Calculated properties

Ca2LaMg9 (R-3m) by r²SCAN => maximum ρλ over the transport axes 20.4 ×10⁻¹⁶ Ω m²
Sr₃Au₂Sn₇ (P2/m) by r²SCAN => maximum ρλ over the transport axes 58.1 ×10⁻¹⁶ Ω m²
Nb₅Ir (Cmmm) by r²SCAN => maximum ρλ over the transport axes 15.9 ×10⁻¹⁶ Ω m²
In₂SnBi₂ (C2/m) by r2SCAN+rVV10 => maximum ρλ over the transport axes 10.4 ×10⁻¹⁶ Ω m²